Simulation summary

C6H5CuOS (space group P212121)
functional: r2SCAN+rVV10
number of electrons in occupied 2p states per O atom: 4.6
band center ε_2p − E_VBM of occupied O states: -6.61 eV
number of electrons in occupied 3p states per S atom: 4.5
band center ε_3p − E_VBM of occupied S states: -4.80 eV

CoNi3Ra4S8 (space group No. 38)
functional: r2SCAN
number of electrons in occupied 3d states per Ni atom: 8.5
centroid of the occupied Ni 3d PDOS (E_F = 0): -2.85 eV
number of electrons in occupied 3d states per Co atom: 7.5
centroid of the occupied Co 3d PDOS (E_F = 0): -2.97 eV
number of electrons in occupied 3p states per S atom: 5.2
centroid of the occupied S 3p PDOS (E_F = 0): -3.02 eV

Ce4Pa3UN8 (space group R-3m)
functional: r2SCAN
number of electrons in occupied 2p states per N atom: 3.8
centroid of the occupied N 2p PDOS (E_F = 0): -3.82 eV

Zn5Au3Mg2 (space group No. 36)
functional: r2SCAN
number of electrons in occupied 5d states per Au atom: 9.8
centroid of the occupied Au 5d PDOS (E_F = 0): -5.28 eV
number of electrons in occupied 3d states per Zn atom: 10
centroid of the occupied Zn 3d PDOS (E_F = 0): -7.68 eV

Ga5P3Se2S (space group No. 25)
functional: r2SCAN
number of electrons in occupied 4s states per Ga atom: 1.0
band center ε_4s − E_VBM of occupied Ga states: -7.35 eV
number of electrons in occupied 4p states per Ga atom: 1.8
number of electrons in occupied 3p states per P atom: 3.7
band center ε_3p − E_VBM of occupied P states: -3.29 eV
number of electrons in occupied 4p states per Se atom: 4.4

Bi2HgK2Cs2 (space group No. 166)
functional: r2SCAN+rVV10
number of electrons in occupied 5p states per Cs atom: 6.0
band center ε_5p − E_VBM of occupied Cs states: -9.61 eV
number of electrons in occupied 3p states per K atom: 6.0
band center ε_3p − E_VBM of occupied K states: -14.81 eV
number of electrons in occupied 5d states per Hg atom: 9.9
band center ε_5d − E_VBM of occupied Hg states: -7.14 eV

C13H14ClN3O3Pt (space group No. 2)
functional: r2SCAN+rVV10
number of electrons in occupied 2p states per N atom: 3.2
band center ε_2p − E_VBM of occupied N states: -6.54 eV
number of electrons in occupied 1s states per H atom: 0.6
band center ε_1s − E_VBM of occupied H states: -6.76 eV
number of electrons in occupied 5d states per Pt atom: 8.4
band center ε_5d − E_VBM of occupied Pt states: -2.63 eV

In2Rh2Mg7 (space group No. 71)
functional: r2SCAN
number of electrons in occupied 4d states per Rh atom: 8.9
centroid of the occupied Rh 4d PDOS (E_F = 0): -2.25 eV
number of electrons in occupied 5s states per In atom: 1.5
centroid of the occupied In 5s PDOS (E_F = 0): -5.78 eV
number of electrons in occupied 5p states per In atom: 3.1
centroid of the occupied In 5p PDOS (E_F = 0): -2.55 eV

Rh2Ba8N (space group No. 12)
functional: r2SCAN+rVV10
number of electrons in occupied 5p states per Ba atom: 6.0
centroid of the occupied Ba 5p PDOS (E_F = 0): -14.10 eV
number of electrons in occupied 4d states per Rh atom: 9.1
centroid of the occupied Rh 4d PDOS (E_F = 0): -1.81 eV
number of electrons in occupied 2p states per N atom: 4.7
centroid of the occupied N 2p PDOS (E_F = 0): -2.02 eV

Y6Ge2As3Te (space group No. 12)
functional: r2SCAN+rVV10
number of electrons in occupied 4d states per Y atom: 2.0
number of electrons in occupied 4s states per Ge atom: 1.4
centroid of the occupied Ge 4s PDOS (E_F = 0): -7.60 eV
number of electrons in occupied 4p states per Ge atom: 3.2
centroid of the occupied Ge 4p PDOS (E_F = 0): -1.11 eV
number of electrons in occupied 4s states per As atom: 1.5

C6H13ClN2 (space group No. 36)
functional: r2SCAN+rVV10
number of electrons in occupied 3p states per Cl atom: 5.7
band center ε_3p − E_VBM of occupied Cl states: -0.92 eV

Mg14LaCa (space group No. 187)
functional: r2SCAN
number of electrons in occupied 5d states per La atom: 3.8
centroid of the occupied La 5d PDOS (E_F = 0): -1.23 eV
number of electrons in occupied 4f states per La atom: 0.1
centroid of the occupied La 4f PDOS (E_F = 0): -0.92 eV

Rh8SnGe2 (space group Immm)
functional: r2SCAN
number of electrons in occupied 4s states per Ge atom: 1.4
centroid of the occupied Ge 4s PDOS (E_F = 0): -9.69 eV
number of electrons in occupied 4p states per Ge atom: 2.7
centroid of the occupied Ge 4p PDOS (E_F = 0): -4.40 eV

KC4O2F2 (space group No. 13)
functional: r2SCAN
number of electrons in occupied 2p states per F atom: 5.3
band center ε_2p − E_VBM of occupied F states: -6.26 eV

sodium tricyanomethanide (space group No. 2)
functional: r2SCAN
number of electrons in occupied 2p states per C atom: 2.5
band center ε_2p − E_VBM of occupied C states: -5.52 eV
number of electrons in occupied 2p states per N atom: 3.6
band center ε_2p − E_VBM of occupied N states: -3.78 eV

Mo4GaTe4Se4 (space group No. 216)
functional: r2SCAN
number of electrons in occupied 4s states per Ga atom: 1.1
band center ε_4s − E_VBM of occupied Ga states: -7.52 eV
number of electrons in occupied 4p states per Ga atom: 2.0
number of electrons in occupied 4d states per Mo atom: 5.2
band center ε_4d − E_VBM of occupied Mo states: -2.29 eV
number of electrons in occupied 5s states per Te atom: 1.7